Simulation summary

compound	case	functional	remark	result
Mo/o-Hf$_{0.5}$Zr$_{0.5}$O$_{2}$/Mo stack in short circuit ((001)-oriented Pca2_1 film, (110)-oriented metal)	8-cation-plane ordered alloy film, Mo (bcc) strained to match, abrupt contacts, down-polarized single-domain state, P vs. cubic fluorite, top contact with 1/6 added O per terminal cation	RPBE on r2SCAN+rVV10 geometries	not checked against measurements	Φ$_{n}$(top interface) − Φ$_{n}$(stoichiometric top interface) -0.16 eV
amorphous Ga-Zn oxide (Ga:Zn = 1:2)	Ga atom (bonded to 4 O; 3.02 Å from the defect) at interstitial H (charge -1; as a hydroxyl; nearest metals Zn at 2.4 Å, Ga at 2.4 Å, Zn at 2.4 Å, Zn at 2.7 Å and Zn at 2.7 Å)	LAK on r2SCAN geometries	such values missed their lab check; a learned potential made the glass; metals trap two of the electrons, and in HSE06 such forms are almost never as stable as charge +1	nuclear quadrupole coupling constant C_Q of ⁷¹Ga -18.0 MHz
amorphous InGaZnO4 of low density (5.24 g/cm³)	O atom (bonded to 1 In, 1 Ga and 1 Zn; 2.85 Å from the defect) at interstitial H (charge -1; as H on metal; nearest metals In at 1.8 Å, In at 1.9 Å, Zn at 2.8 Å, Zn at 3.0 Å and Zn at 3.3 Å)	HSE06 on r2SCAN geometries	such values missed their lab check; a learned potential made the glass; usually not the lowest form at this charge; includes a lasting rearrangement of the glass	¹⁷O quadrupolar coupling constant C_Q 4.97 MHz
Si–N bond scission by NH$_{4}$⁺/HF$_{2}$⁻ in water for the Si(OH)$_{3}$-N(SiH$_{3}$)$_{2}$ cluster model of silicon nitride	reactants plus 3 explicit H2O, preformed etchant complex conc. 1 M, associative mechanism	PBE0-D3(BJ)/SMD//B3LYP-D4	this method missed its lab check; ωB97M-V's Si-N barriers are far below those from measured etch rates	activation free energy at 25 °C (largest rise from the reactants or any earlier minimum) 73.0 kJ mol⁻¹; log₁₀(k$_{TST}$/s⁻¹) per bond (25 °C, [preassociated etchant] = 1 M) 0.0